According to r2SCAN with HSE06 band edges, an interstitial titanium atom in ordered Mg0.125Zn0.875Se (#216) (atomically ordered alloy) (remark: a lower state may be missing; less sure for a partly filled d or f shell; a charge may not be stable; an unsure finite-size correction; the host's gap may be too narrow) has a transition level above valence band (+4/+3) of 0.24 eV and a transition level below conduction band (+4/+3) of 2.25 eV.
At the PBEsol ΔSCF on HSE06 geometries level, an O atom (bonded to 2 Si at 1.62 Å with an angle of 175°; 4.9 Å from the defect's centre; 0.5 Å into the amorphous Si4O5N2 from the interface) at an O vacancy (charge 0; 4.7 Å into the amorphous Si4O5N2 from the interface) in a stack of Si4O5N2 on Si(001) (remark: atoms' shifts narrowly missed their lab check; one small model of the interface) shows a core-level O 1s binding-energy shift (relative to the same atom without the defect) of -0.08 eV, an initial-state part of the O 1s shift (relative to the same atom without the defect) of -0.06 eV and a final-state (screening) part of the O 1s shift (relative to the same atom without the defect) of -0.02 eV.